Calculations on a two-dimensional (2D) nanosheet of β-GaS (2-layer stack) with PBEsol+D3 yield an electron affinity of 3.99 eV.
Calculations on Li7Mg [Im-3m] with DFT-PBE (remark: doubtful) yield an energy of mixing from Li and Mg in the Im-3m structure of -23.62 meV/atom.
Calculations on a neutral Se vacancy in CdHgSSe [Pmm2] (32-atom cell) with HSE03 yield a computed widest gap near the Fermi level of 1.403 eV and a computed gap between filled and empty levels of 1.403 eV.
With DFT-r2SCAN, we obtain for Ag1 Li4 Na3 S4 [P-43m] (remark: doubtful: it includes the strain energy of another functional's geometry) an energy of mixing from LiAgS and LiNaS in the F-43m structure of 4.042 meV/atom.
With DFT-PBEsol, we obtain for the (11-20) surface of MgCdSSe [P3m1] (8.3 Å film) an ionization potential of 6.27 eV.
Calculations on a two-dimensional (2D) nanosheet of ordered Sn0.5Ge0.5Se [Pmc21] (3-layer stack) with DFT (LDA) (remark: doubtful) yield an electron affinity of 4.36 eV.
With PBE+D3, we obtain for Cu2 Pb1 S4 Zn1 [I-4] (remark: doubtful: the average over energy may be far from the value at the Fermi level itself, and can even change the other way) a density of states within about 0.4 eV of the Fermi level of 0.346 states/eV per atom.
Calculations on a (110)-cut slab of S1 Sr1 (ca. 8 Å thick) with SCAN yield an ionization potential of 4.36 eV.
Calculations on Ga1 In2 Sn3 [I-4m2] with DFT-PBE yield a volume of 26.9 Å³ per atom.
With rev-vdW-DF2, we obtain for a two-dimensional (2D) nanosheet of 3R graphite (C) (2-layer stack) (remark: doubtful: the k-mesh, or the interpolation on it, may be too coarse; without LO-TO splitting) a highest zone-center phonon frequency of 1542 cm⁻¹.
Calculations on neutral antisite Ag on the Al sublattice in Ag1 Al1 Li2 [F-43m] (supercell size: 32 atoms) with DFT-PBEsol yield a mean outward shift of the defect site's first shell of neighbours of 0.028 Å and a largest shift of a host atom of 0.111 Å.
With DFT-PBE, we obtain for Mg1 Pb1 S1 Se1 [R3m] a mean electron effective mass of 0.29 electron masses.
With PET-OMat-S (machine-learned potential), we obtain for a Sb substitutional on Pb in O3 Pb1 Ti1 [P-1] (on 1 of 8 sublattice sites) a substitution energy of 0.32 eV.
With DFT-PBE, we obtain for a neutral vacancy on the Sc sublattice (7-fold site) in C1 Sc2 Se1 [R3m] (supercell size: 28 atoms) a net spin moment of the cell of 3 μB and a largest spin moment on one atom of 0.697 μB.
With DFT-PBE, we obtain for Al1 As2 Ga2 In2 Sb3 [Cm] a volume of 29.8 Å³ per atom.
With DFT-PBEsol, we obtain for Ag5 Sb2 Zn1 [Cm] (short dopant–dopant distance) (remark: doubtful: the reference from which the result counts may be unsound) an interaction energy of the pair (negative for attraction) of 0.043 eV.
With PET-OMat-S (machine-learned potential), we obtain for a neutral Si interstitial in Ge5SiN8 [I-4] (28-atom cell, from the pure elements) a formation energy of 5.07 eV.
Calculations on Sn7PbS2Se2Te4 [P1] with MACE-MPA-0 (machine-learned potential) yield a volume of 30.1 Å³ per atom.
Calculations on gamma-MoC(11-20) [P-6m2] (8.7-Å-thick slab) with PET-OMat-S (machine-learned potential) yield a surface energy of 3.45 J/m².
Calculations on a neutral O interstitial in ordered Sn0.25Si0.25Ge0.5 [R3m] (supercell size: 32 atoms) with DFT (LDA) yield a density of states within about 0.4 eV of the Fermi level of 0.073 states/eV per atom.
With DFT-PBEsol, we obtain for ordered CdSe0.2Te0.8(11-20) [R3m] (6.8-Å-thick slab) a mean distance to the nearest neighbour of 2.719 Å, a distance between the film's outermost nuclei of 5.020 Å and a shortest distance between two atoms of 2.580 Å.
With DFT-PBEsol, we obtain for the (100) surface of Mg4ZnO5 [C2/m] (8.6 Å film) (remark: doubtful: the gap is so narrow that the bands may be crossed or inverted) a computed band gap of 0.12 eV.
With DFT-PBE, we obtain for O2 S1 Zn3(100) [Imm2] (6.9-Å-thick slab) an electron affinity of 4.28 eV.
With DFT-PBEsol, we obtain for cubic SrCl2(111) (16.0-Å-thick slab) a surface energy of 0.20 J/m².